First-principles data

Cu8GeS6 (Pna21), (110) surface / r²SCAN (remark: perhaps lowered by a distortion) / surface energy 0.33 J/m2